Computed values

r2SCAN run on orthorhombic ordered Cd0.5Hg0.5S in Pmc2_1, (010) slab, slab thickness = 14.3 Å finished: EA = 5.0 eV
HSEsol+SOC run on monoclinic Cs3IrF6 in C2/m, (010) slab, slab thickness = 9.6 Å finished: EA = 1.5 eV
r2SCAN run on monoclinic RbBS3 in P2_1/c, (001) slab, slab thickness = 8.4 Å finished: EA = 2.4 eV
HSEsol run on Ca4GeS5, (100)-oriented slab, thickness: approx. 9 Å, indexing: ordered cell, substitution: Pb for outermost Ca finished: EA = 2.5 eV
LDA run on Mo5Se8Te2 in Cm, sheet, 2 layers finished: EA = 4.0 eV
PBEsol run on K2W2O7 in P21/c, (010) surface, 20.6 Å film finished: EA = 3.4 eV
PBEsol run on Al2Se3, (110)-oriented slab, ≈7 Å thick, Se → S substitution at the outermost Se sites finished: EA = 4.0 eV
HSE12s run on trigonal Cs2KI3 in P-3m1, (11-20) slab, slab thickness = 10.5 Å finished: EA = 1.5 eV
HSEsol run on CuAlTe2, neutral Cu monovacancy in a sheet, 36 atoms/cell (remark: doubtful: the run may have ended in a false, metastable or unconverged electronic or spin state) finished: EA = 5.1 eV
MS-PBEl run on tetragonal Ga2BAs3 in I-4m2, (100) slab, slab thickness = 3.8 Å finished: EA = 3.6 eV
r2SCAN run on rhombohedral ZrTeHI in R3m, freestanding sheet, 1 ML (remark: doubtful) finished: EA = 2.7 eV
r²SCAN+D3(BJ) run on monoclinic Bi2InO4F in C2/m, (010) slab, slab thickness = 3.4 Å finished: EA = 2.9 eV
PBEsol run on orthorhombic SrAu2SiSe4 in I222, (100) slab, slab thickness = 6.6 Å finished: EA = 3.4 eV
HSEsol+SOC run on monoclinic SnGeO3 in P2_1/c, freestanding sheet, 1 ML finished: EA = 3.2 eV
PBEsol run on Rb2NiSb2, (100) film, about 7 Å thick (on the ordered crystal's own axes), with As for the outermost Sb finished: EA = 1.2 eV
SOGGA run on Y2NiF8 in C2/m, (110) surface, 11.0 Å film finished: EA = 4.2 eV
PBEsol run on cotunnite PbCl2 in Pnma, (001) surface, 10.0 Å film finished: EA = 4.4 eV
SCAN+rVV10 run on monoclinic Sn2ZrF8 in C2/m, freestanding sheet, 1 ML finished: EA = 2.0 eV
HSE06 run on orthorhombic Ag3AuS2 in Ibam, (010) slab, slab thickness = 19.0 Å finished: EA = 3.3 eV
r2SCAN run on trigonal PbZnTe2 in P3m1, freestanding sheet, 2 ML (remark: doubtful) finished: EA = 4.2 eV
N12 run on tetragonal ordered Ba0.5Ca0.5Te2 in P4/nbm, (100) slab, slab thickness = 13.8 Å finished: EA = 3.4 eV
r²SCAN+D3(BJ) run on hexagonal ordered GaTe0.5S0.5 in P6_3mc, freestanding sheet, 1 ML (remark: doubtful) finished: EA = 3.7 eV
r2SCAN run on KLuO2 in P63/mmc, (11-20) surface, 6.7 Å film finished: EA = 0.9 eV
r2SCAN run on tetragonal Mg2AgGaSe4 in I-42m, (100) slab, slab thickness = 6.0 Å finished: EA = 4.2 eV
LDA run on CaO3, (010)-oriented slab, ≈9 Å thick, O → Se substitution at the outermost O sites finished: EA = 4.4 eV
MGGAC run on BaTlAs in P3m1, (11-20) surface, 6.9 Å film finished: EA = 2.5 eV
mTASK run on rhombohedral KAsF6 in R-3m, (11-20) slab, slab thickness = 15.0 Å finished: EA = 1.7 eV
HSE12 run on triclinic TlAsS2 in P-1, freestanding sheet, 1 ML finished: EA = 3.2 eV
WC run on Ba2OHI, (100)-oriented slab, thickness: approx. 12 Å, indexing: ordered cell, substitution: Sr for outermost Ba finished: EA = 1.1 eV
r²SCAN+SOC run on Zr3S2Se3Te, sheet finished: EA = 5.1 eV
r2SCAN run on LiLaAg2P2 in P-3m1, (10-10) surface, 11.1 Å film finished: EA = 4.4 eV
r2SCAN run on Sr2In2O5 in C2/m, (100) surface, 19.2 Å film finished: EA = 2.2 eV